{"compound": "methylated amorphous SiO2 (a model of SiOCH), with 2.8 Si-CH3 and 1.4 OH per nm²", "system": "(2,4-dimethylpentadienyl)(ethylcyclopentadienyl)ruthenium adsorbed on a full inhibitor layer of bis(dimethylamino)dimethylsilane (bound by SiMe2(NMe2)2 + H* → SiC4H12N* + C2H7N; 0.7 per nm²), 1.45 nm² cell", "method": "transition-state theory on r²SCAN+rVV10", "remark": "not checked against measurements; one patch of a glass that a learned potential made; the slab may have a lower form; with estimated vibrations", "molecular desorption activation energy from the local Arrhenius slope at 250 °C [eV]": 0.62, "log10 of the pre-exponential for desorption of the adsorbed molecule without reaction, in s⁻¹, at 250 °C": 18.9, "log10 of the first-order rate constant for molecular desorption in s⁻¹ at 150 °C": 11.5, "log10 of the first-order rate constant for molecular desorption in s⁻¹ at 250 °C": 12.9}